K$_2$Na$_2$SSe (No. 99) by PET-OMat-S (machine-learned potential) => volume 28.2 Å³/atom